TiNi4Al5 in P4/mmm / DFT-PBEsol / c33: 214.9 GPa / c44: 126.4 GPa / Poisson's ratio νH in the Hill approximation: 0.281 / longitudinal wave velocity of the polycrystalline aggregate: 6.917 km/s / transverse wave speed cT in a polycrystalline solid: 3.819 km/s / Debye temperature (elastic): 545.5 K
Y4GeBiSe2 in No. 74, external pressure of 1.5 GPa / DFT-PBEsol / volume per atom: 24.9 Å³ per atom
CaAuAs in No. 187, uniaxially strained by +2.4% along [1-100] / MACE-MPA-0 (machine-learned potential) / volume per atom: 23.2 Å³ per atom
YBiO2Se in No. 63, under biaxial strain of +2.4% in the (100) plane / M06-SX / theoretical band-gap energy: 2.38 eV
SrPd2ZnAl in No. 119 / DFT (r2SCAN) / volume per atom: 20.0 Å³ per atom
TaMnNiRh in No. 119, +1.5% strain along [001], no Poisson relaxation / DFT (r2SCAN) / magnetic moment: 0.00 μB per atom
V2CrN in P63/mmc, on the lattice of Ti2CrN / DFT (r2SCAN) (remark: doubtful) / theoretical band-gap energy: 0.00 eV
Sr2RhZnN in No. 123 / DFT (LDA) / density of states within about 0.2 eV of the Fermi energy: 0.429 states/eV per atom